According to DFT (r2SCAN), a neutral O vacancy in cubic BaZrO3 (space group Pm-3m) has a total magnetic moment change ΔM upon vacancy formation of 0.00 μ_B.